Relaxed structures from a DFT study of Mg on Ga's site at the As core of the Frank partial of vacancy type in GaAs (F-43m)

They can include metastable forms and reference structures, such as a clean host or a free molecule. Learned potentials proposed many of the starting structures, and made any amorphous part.

The defect in the dipole's cell (As308Ga307Mg, charge +1, net moment 1 μB), relaxed in r2SCAN:
616
Lattice="21.3215 -21.2769 -1.8854 20.0624 21.2769 1.9412 0 0 16.0337" pbc="T T T"
Ga 10.291 -3.642 -0.07
Ga 26.28 -11.032 0.037
As 26.285 -8.576 0.036
Ga 21.7 -7.757 0.049
Ga 28.534 -7.615 0.016
Ga 14.814 -7.396 0.049
As 33.065 -7.449 0.039
Ga 7.864 -6.617 0.044
As 21.708 -5.311 0.046
As 28.507 -5.206 0.025
As 14.848 -4.962 0.041
Ga 24.007 -4.542 0.039
As 7.91 -4.155 0.036
Ga 30.554 -3.885 0.039
Ga 3.355 -2.953 0.033
As 24.106 -2.108 0.036
Ga 29.544 -1.697 0.039
Ga 26.37 -1.222 0.023
As 3.507 -0.47 0.045
As 19.107 -18.347 0.094
Ga 21.496 -17.586 0.097
As 21.583 -15.121 0.075
Ga 23.939 -14.342 0.066
Ga 16.948 -14.106 0.077
As 23.966 -11.877 0.053
As 17 -11.64 0.066
Ga 19.347 -10.954 0.062
Ga 12.433 -10.409 0.075
As 19.377 -8.503 0.055
As 12.445 -7.956 0.082
Ga 35.272 -6.261 0.057
Ga 17.196 -4.338 0.051
As 35.278 -3.736 0.053
Ga 37.639 -2.854 0.059
As 17.259 -1.918 0.068
Ga 19.573 -1.176 0.057
As 37.709 -0.359 0.052
As 12.707 1.677 0.543
Ga 9.432 7.615 1.822
As 14.095 7.664 1.935
As 9.515 10.063 1.89
Ga 11.679 11.342 1.924
Ga 29.679 -10.618 2.042
As 29.756 -8.156 2.045
Ga 25.145 -7.765 2.042
As 25.147 -5.314 2.041
As 11.324 -4.48 2.049
Ga 27.406 -4.387 2.028
As 31.886 -4.273 2.044
Ga 13.726 -4.094 2.034
As 4.497 -3.845 2.035
As 27.731 -1.955 2.032
As 13.701 -1.682 2.017
Ga 23.001 -1.246 2.044
As 34.068 -0.309 2.043
Ga 31.881 0.99 2.031
As 22.995 1.181 2.044
Ga 25.302 1.955 2.032
As 4.965 2.812 2.02
As 32.159 3.474 2.023
Ga 7.347 3.678 2.038
Ga 34.546 4.026 2.026
As 25.306 4.363 2.025
Ga 27.652 4.928 2.021
Ga 20.843 5.307 2.033
As 7.327 6.24 1.974
As 34.653 6.514 2.013
As 27.726 7.362 2.007
As 20.85 7.744 1.999
Ga 30.107 7.863 2.009
Ga 23.164 8.485 2
Ga 16.342 8.589 1.972
As 30.124 10.32 2
As 23.188 10.926 1.985
As 16.307 11.029 1.957
Ga 25.529 11.61 1.99
Ga 18.613 11.868 1.969
As 25.563 14.054 1.979
As 18.635 14.322 1.959
Ga 20.976 15.106 1.969
As 21.044 17.563 1.962
As 22.678 -18.41 2.109
Ga 17.941 -17.496 2.096
As 25.112 -15.146 2.08
As 18.063 -15.016 2.081
Ga 20.425 -14.284 2.08
Ga 27.439 -14.256 2.068
As 20.478 -11.819 2.066
As 27.461 -11.763 2.06
As 13.547 -11.341 2.068
Ga 22.813 -11.049 2.058
Ga 15.9 -10.72 2.069
As 22.838 -8.59 2.051
As 15.921 -8.268 2.064
As 8.958 -7.562 2.052
Ga 18.27 -7.627 2.059
Ga 11.31 -6.961 2.056
Ga 31.889 -6.787 2.051
As 18.295 -5.189 2.059
Ga 20.61 -4.456 2.052
Ga 6.877 -3.148 2.058
Ga 34.057 -2.936 2.051
As 20.694 -2.019 2.054
Ga 16.089 -1.086 2.053
As 7.126 -0.673 2.076
Ga 4.816 0.29 2.055
Ga 38.953 0.449 2.054
As 16.271 1.305 2.089
Ga 18.536 2.094 2.058
As 18.557 4.523 2.056
Ga 13.994 5.275 2.152
As 11.558 4.811 2.57
As 12.69 1.581 3.25
As 10.839 6.931 3.68
Ga 12.903 8.296 3.92
As 12.891 10.724 3.933
As 15.147 14.252 3.949
As 12.448 -7.938 4.035
Ga 28.507 -7.58 4.038
As 28.493 -5.182 4.042
Ga 24.01 -4.543 4.046
Ga 30.553 -3.883 4.046
Ga 3.348 -2.961 4.029
As 24.108 -2.11 4.049
As 17.245 -1.906 4.048
Ga 29.544 -1.696 4.023
Ga 19.561 -1.167 4.045
Ga 26.372 -1.226 4.045
As 3.474 -0.477 4.017
Ga 1.148 0.393 4.009
As 30.539 0.498 4.04
Ga 35.362 0.511 4.039
As 26.405 1.154 4.044
Ga 21.865 2.021 4.048
Ga 14.999 2.124 3.983
As 8.51 2.612 4.05
As 35.619 3.043 4.034
Ga 3.75 3.649 4.001
As 28.74 4.12 4.045
As 21.921 4.454 4.045
Ga 31.13 4.477 4.04
Ga 24.228 5.196 4.046
As 31.212 6.936 4.018
Ga 33.579 7.476 4.02
As 24.274 7.625 4.005
As 17.44 7.78 3.994
Ga 26.615 8.28 3.99
Ga 19.737 8.588 4.003
As 26.643 10.713 3.988
As 19.747 11.033 3.98
Ga 29.019 11.256 3.999
Ga 15.132 11.777 3.96
Ga 22.073 11.797 3.986
As 22.115 14.25 3.976
Ga 24.468 14.967 3.984
Ga 17.466 15.13 3.961
As 17.501 17.597 3.952
Ga 19.871 18.398 3.96
As 19.969 20.875 3.952
As 19.107 -18.348 4.106
Ga 21.496 -17.588 4.113
As 21.578 -15.124 4.09
Ga 23.932 -14.345 4.084
Ga 16.946 -14.112 4.082
As 23.956 -11.879 4.069
As 17.001 -11.646 4.07
Ga 19.347 -10.956 4.069
Ga 26.263 -11.028 4.061
Ga 12.44 -10.393 4.056
As 26.274 -8.571 4.054
As 19.379 -8.505 4.062
Ga 21.701 -7.759 4.056
As 33.073 -7.471 4.052
Ga 14.81 -7.361 4.067
Ga 7.861 -6.635 4.061
Ga 35.274 -6.266 4.064
As 21.711 -5.313 4.054
As 14.832 -4.917 4.064
Ga 17.188 -4.326 4.061
As 7.898 -4.168 4.067
As 35.278 -3.739 4.054
Ga 37.638 -2.853 4.067
Ga 12.662 -0.716 4.057
As 37.708 -0.357 4.056
As 19.565 1.263 4.089
As 15.177 4.51 4.099
Ga 17.441 5.35 4.051
Ga 10.264 -3.63 4.156
Ga 8.168 0.089 4.164
Ga 10.962 3.125 4.23
As 10.325 -1.201 4.793
Ga 28.62 1.828 4.8
Ga 9.562 7.306 5.83
As 7.342 6.151 5.918
As 13.991 7.52 5.949
As 9.602 9.862 5.853
Ga 11.684 11.306 5.941
As 27.483 -11.803 6.046
Ga 29.712 -10.674 5.97
As 29.769 -8.194 6.011
Ga 31.888 -6.79 6.048
Ga 27.403 -4.374 6.046
As 4.464 -3.852 6.044
As 27.749 -1.948 6.044
Ga 22.976 -1.257 6.049
Ga 4.648 0.33 6.043
Ga 31.939 0.869 6.041
As 22.949 1.169 6.048
Ga 25.228 1.915 6.037
As 4.946 2.816 6.012
As 32.157 3.41 6.032
Ga 7.366 3.601 6.031
Ga 34.531 4.016 6.036
As 25.347 4.345 6.031
Ga 27.678 5.063 6.027
Ga 20.809 5.295 6.048
As 34.651 6.505 6.026
As 27.713 7.461 6.014
As 20.857 7.735 6.004
Ga 30.111 7.884 6.016
Ga 16.247 8.514 5.988
Ga 23.17 8.484 6.007
As 30.132 10.338 6.006
As 23.188 10.924 5.993
As 16.28 10.977 5.969
Ga 25.533 11.589 5.998
Ga 18.59 11.843 5.98
As 25.562 14.04 5.991
As 18.624 14.304 5.968
Ga 20.966 15.095 5.975
As 21.037 17.555 5.967
As 22.692 -18.41 6.123
Ga 17.937 -17.495 6.105
As 25.134 -15.152 6.085
As 18.058 -15.015 6.09
Ga 20.417 -14.282 6.089
Ga 27.49 -14.313 6.064
As 20.474 -11.818 6.076
As 13.537 -11.32 6.072
Ga 22.806 -11.046 6.069
Ga 15.899 -10.731 6.07
As 22.835 -8.587 6.062
As 15.922 -8.283 6.058
Ga 25.139 -7.754 6.053
As 8.974 -7.576 6.061
Ga 18.268 -7.632 6.064
Ga 11.358 -7.09 6.065
As 25.146 -5.306 6.052
As 18.29 -5.196 6.06
As 11.406 -4.66 6.061
Ga 20.604 -4.462 6.056
As 31.887 -4.272 6.05
Ga 13.732 -3.984 6.064
Ga 6.832 -3.172 6.069
Ga 34.071 -2.953 6.059
As 20.664 -2.027 6.055
As 13.831 -1.526 6.072
Ga 16.19 -1.026 6.06
As 6.905 -0.642 6.128
As 34.127 -0.34 6.051
Ga 38.953 0.448 6.066
As 16.029 1.377 6.101
Ga 18.371 2.112 6.065
As 18.505 4.536 6.078
Ga 13.889 5.069 6.081
As 12.109 3.4 6.346
As 10.373 -1.187 7.324
Ga 28.621 1.83 7.272
As 10.731 6.805 7.879
As 12.875 10.653 7.947
Ga 26.276 -11.032 8.046
As 26.282 -8.575 8.048
Ga 28.529 -7.612 8.024
As 28.505 -5.204 8.038
As 14.843 -4.951 8.037
Ga 10.276 -3.621 7.967
As 24.109 -2.108 8.048
Ga 26.371 -1.22 8.037
Ga 8.322 0.191 7.985
Ga 1.151 0.393 8.044
As 30.537 0.499 8.04
As 26.407 1.159 8.031
As 19.563 1.259 8.036
Ga 21.863 2.018 8.048
As 35.618 3.039 8.041
Ga 3.773 3.646 8.02
As 28.74 4.125 8.014
As 21.923 4.451 8.044
Ga 31.131 4.478 8.02
Ga 24.229 5.194 8.017
As 31.213 6.937 8.018
Ga 33.576 7.49 8.023
As 24.27 7.623 8.016
As 17.443 7.779 7.99
Ga 12.831 8.188 7.954
Ga 26.612 8.275 8.035
Ga 19.739 8.584 7.997
As 26.639 10.708 8.013
As 19.747 11.03 7.986
Ga 29.014 11.247 8.011
Ga 15.11 11.753 7.965
Ga 22.072 11.793 7.993
As 15.14 14.238 7.958
As 22.109 14.246 7.983
Ga 24.459 14.958 7.989
Ga 17.461 15.124 7.969
As 17.5 17.595 7.96
Ga 19.874 18.399 7.97
As 19.981 20.877 7.966
As 19.106 -18.347 8.112
Ga 21.495 -17.585 8.118
As 21.579 -15.121 8.092
Ga 23.935 -14.342 8.083
Ga 16.947 -14.107 8.092
As 23.963 -11.877 8.068
As 17 -11.641 8.078
Ga 19.346 -10.955 8.078
Ga 12.434 -10.408 8.087
As 19.378 -8.504 8.069
As 12.447 -7.953 8.091
Ga 21.699 -7.758 8.064
As 33.069 -7.464 8.057
Ga 14.814 -7.387 8.054
Ga 7.866 -6.643 8.061
Ga 35.272 -6.267 8.074
As 21.708 -5.312 8.059
Ga 24.007 -4.541 8.054
Ga 17.191 -4.33 8.062
As 7.913 -4.175 8.05
Ga 30.553 -3.885 8.053
As 35.277 -3.741 8.071
Ga 3.352 -2.959 8.052
Ga 37.636 -2.856 8.076
As 17.244 -1.909 8.073
Ga 29.544 -1.697 8.055
Ga 19.56 -1.172 8.067
Ga 12.688 -0.584 8.07
As 3.485 -0.474 8.071
As 37.702 -0.36 8.07
Ga 35.358 0.509 8.064
As 8.575 2.805 8.066
As 15.092 4.524 8.137
Ga 17.375 5.35 8.085
Ga 14.942 2.12 8.217
Ga 10.733 4.263 8.184
As 12.588 1.744 8.903
Ga 9.476 7.545 9.818
As 9.536 10.01 9.9
Ga 11.685 11.32 9.941
Ga 27.443 -14.268 10.049
Ga 29.678 -10.617 10.026
As 29.754 -8.156 10.046
Ga 27.404 -4.384 10.041
Ga 13.734 -4.126 10.049
As 27.73 -1.954 10.045
As 13.715 -1.728 10.031
As 7.173 -0.661 10.049
Ga 4.809 0.305 10.049
Ga 31.879 0.99 10.049
As 22.996 1.18 10.05
Ga 25.304 1.955 10.044
As 4.978 2.81 10.044
As 32.159 3.474 10.04
Ga 34.545 4.025 10.042
As 25.306 4.363 10.04
Ga 27.652 4.928 10.037
Ga 20.824 5.305 10.045
As 7.358 6.181 9.972
As 34.652 6.512 10.028
As 27.727 7.362 10.022
As 14.091 7.648 9.962
As 20.844 7.743 10.014
Ga 30.108 7.861 10.025
Ga 23.16 8.483 10.016
Ga 16.336 8.581 9.991
As 30.126 10.318 10.015
As 23.186 10.924 10.002
As 16.305 11.021 9.975
Ga 25.527 11.606 10.007
Ga 18.611 11.865 9.986
As 25.562 14.052 9.996
As 18.634 14.319 9.976
Ga 20.975 15.103 9.986
As 21.041 17.562 9.98
As 22.684 -18.411 10.126
Ga 17.939 -17.496 10.114
As 25.114 -15.151 10.089
As 18.062 -15.016 10.098
Ga 20.423 -14.283 10.097
As 20.476 -11.818 10.083
As 27.463 -11.771 10.055
As 13.548 -11.345 10.08
Ga 22.811 -11.048 10.074
Ga 15.901 -10.724 10.08
As 22.837 -8.589 10.067
As 15.923 -8.273 10.067
Ga 25.144 -7.764 10.055
As 8.959 -7.574 10.07
Ga 18.271 -7.629 10.071
Ga 11.311 -6.975 10.066
Ga 31.888 -6.787 10.06
As 25.146 -5.313 10.056
As 18.298 -5.192 10.065
As 11.328 -4.495 10.062
Ga 20.611 -4.457 10.063
As 31.885 -4.274 10.058
As 4.504 -3.838 10.053
Ga 6.896 -3.175 10.058
Ga 34.055 -2.936 10.067
As 20.699 -2.02 10.056
Ga 23.004 -1.246 10.054
Ga 16.091 -1.086 10.069
As 34.066 -0.309 10.061
Ga 38.943 0.45 10.071
As 16.262 1.307 10.079
Ga 18.528 2.093 10.065
Ga 7.39 3.598 10.071
As 18.533 4.522 10.062
Ga 13.976 5.257 10.176
As 11.563 4.725 10.647
As 12.772 1.463 11.424
As 10.84 6.881 11.717
Ga 12.894 8.267 11.945
As 12.451 -7.955 12.044
Ga 28.506 -7.579 12.043
As 17.275 -1.919 12.043
Ga 29.542 -1.695 12.038
As 3.478 -0.48 12.016
Ga 1.151 0.392 12.013
Ga 15.069 2.1 12.022
Ga 3.761 3.642 12.032
As 31.212 6.934 12.035
Ga 33.579 7.473 12.034
As 24.274 7.624 12.019
As 17.438 7.775 12.014
Ga 26.615 8.277 12.005
Ga 19.736 8.587 12.021
As 12.891 10.702 11.956
As 26.642 10.71 12.004
As 19.747 11.033 11.997
Ga 29.018 11.246 12.016
Ga 15.129 11.767 11.978
Ga 22.074 11.798 12.003
As 15.145 14.244 11.967
As 22.118 14.252 11.993
Ga 24.473 14.968 12.003
Ga 17.464 15.126 11.978
As 17.498 17.594 11.969
Ga 19.868 18.395 11.979
As 19.955 20.873 11.97
As 19.108 -18.348 12.121
Ga 21.497 -17.59 12.129
As 21.58 -15.124 12.105
Ga 23.936 -14.346 12.097
Ga 16.946 -14.111 12.099
As 23.957 -11.879 12.081
As 17 -11.644 12.086
Ga 19.347 -10.955 12.086
Ga 26.266 -11.032 12.064
Ga 12.44 -10.405 12.068
As 26.275 -8.573 12.063
As 19.378 -8.504 12.077
Ga 21.701 -7.759 12.072
As 33.07 -7.463 12.064
Ga 14.818 -7.389 12.078
Ga 7.858 -6.645 12.075
Ga 35.274 -6.264 12.079
As 21.71 -5.312 12.069
As 28.492 -5.181 12.053
As 14.849 -4.956 12.068
Ga 24.011 -4.544 12.062
Ga 17.198 -4.338 12.071
As 7.9 -4.183 12.081
Ga 30.551 -3.882 12.059
As 35.278 -3.738 12.07
Ga 3.351 -2.963 12.052
Ga 37.637 -2.853 12.084
As 24.107 -2.11 12.064
Ga 19.583 -1.173 12.051
Ga 26.372 -1.227 12.061
Ga 12.705 -0.847 12.093
As 37.707 -0.357 12.076
As 30.538 0.498 12.057
Ga 35.361 0.512 12.057
As 26.403 1.153 12.059
As 19.584 1.259 12.084
Ga 21.878 2.02 12.055
As 8.557 2.585 12.117
As 35.618 3.043 12.051
As 28.739 4.119 12.06
As 15.175 4.492 12.123
As 21.92 4.454 12.053
Ga 31.129 4.476 12.056
Ga 24.227 5.195 12.059
Ga 17.438 5.344 12.073
Ga 10.273 -3.676 12.17
Ga 8.215 0.063 12.194
Ga 11.041 2.993 12.33
As 10.37 -1.271 12.799
Ga 28.618 1.828 12.817
Ga 9.52 7.363 13.81
As 7.321 6.189 13.916
As 9.584 9.901 13.853
Ga 11.678 11.319 13.949
Ga 29.7 -10.651 13.98
As 29.765 -8.176 14.024
Ga 4.689 0.3 14.026
As 4.969 2.805 14.03
As 32.156 3.41 14.049
As 25.346 4.344 14.045
Ga 27.677 5.062 14.042
As 34.65 6.505 14.043
As 13.99 7.505 13.983
As 27.711 7.459 14.03
As 20.862 7.736 14.02
Ga 30.11 7.881 14.033
Ga 16.25 8.509 14.01
Ga 23.173 8.484 14.022
As 30.131 10.333 14.025
As 23.188 10.923 14.009
As 16.279 10.972 13.988
Ga 25.532 11.586 14.014
Ga 18.59 11.84 13.998
As 25.559 14.034 14.009
As 18.623 14.302 13.985
Ga 20.966 15.094 13.993
As 21.038 17.554 13.982
As 22.693 -18.412 14.136
Ga 17.938 -17.494 14.121
As 25.132 -15.154 14.099
As 18.06 -15.013 14.107
Ga 20.421 -14.282 14.105
Ga 27.477 -14.29 14.077
As 20.475 -11.817 14.093
As 27.477 -11.787 14.059
As 13.536 -11.321 14.091
Ga 22.809 -11.046 14.085
Ga 15.899 -10.735 14.091
As 22.836 -8.586 14.079
As 15.922 -8.289 14.081
Ga 25.143 -7.759 14.069
As 8.969 -7.577 14.081
Ga 18.268 -7.635 14.082
Ga 11.361 -7.12 14.076
Ga 31.885 -6.78 14.061
As 25.147 -5.309 14.069
As 18.292 -5.199 14.078
As 11.419 -4.705 14.072
Ga 20.606 -4.463 14.073
Ga 27.405 -4.38 14.064
As 31.885 -4.264 14.065
Ga 13.754 -4.059 14.074
As 4.464 -3.861 14.061
Ga 6.826 -3.158 14.067
Ga 34.071 -2.95 14.075
As 20.669 -2.028 14.073
As 27.748 -1.952 14.063
As 13.92 -1.626 14.055
Ga 22.98 -1.258 14.067
Ga 16.249 -1.058 14.065
As 6.915 -0.674 14.11
As 34.127 -0.338 14.069
Ga 38.961 0.448 14.081
Ga 31.938 0.87 14.059
As 22.949 1.169 14.063
As 16.12 1.348 14.1
Ga 25.229 1.914 14.054
Ga 18.436 2.107 14.075
Ga 7.379 3.655 14.066
Ga 34.53 4.017 14.053
As 18.524 4.534 14.091
Ga 20.822 5.297 14.061
Ga 13.97 5.052 14.152
As 12.044 3.521 14.553
As 10.415 -1.257 15.308
Ga 28.619 1.83 15.29
As 10.67 6.955 15.879
Ga 12.713 -0.727 15.973
Mg 8.403 0.317 16.031
Ga 3.773 3.639 16.028
As 28.738 4.125 16.03
Ga 31.129 4.478 16.037
Ga 24.234 5.194 16.033
As 31.212 6.937 16.037
Ga 33.575 7.49 16.041
As 24.272 7.623 16.033
As 17.456 7.785 16.009
Ga 12.834 8.221 15.971
Ga 19.75 8.589 16.014
As 12.87 10.676 15.96
As 26.637 10.706 16.031
As 19.749 11.032 16.003
Ga 29.01 11.247 16.029
Ga 15.11 11.76 15.981
Ga 22.073 11.794 16.011
As 15.139 14.244 15.974
As 22.106 14.243 16
Ga 24.455 14.956 16.007
Ga 17.462 15.127 15.985
As 17.502 17.597 15.976
Ga 19.877 18.4 15.986
As 19.992 20.877 15.979
Ga 1.173 0.389 16.055
As 30.536 0.499 16.058
Ga 35.363 0.51 16.081
As 26.404 1.158 16.05
As 19.579 1.255 16.066
Ga 21.875 2.017 16.071
As 8.61 3.008 16.105
As 35.619 3.041 16.058
As 21.93 4.451 16.06
Ga 17.428 5.36 16.109
Ga 26.613 8.274 16.051
Ga 15.08 2.103 16.191
As 15.164 4.511 16.184
Ga 10.6 4.521 16.261
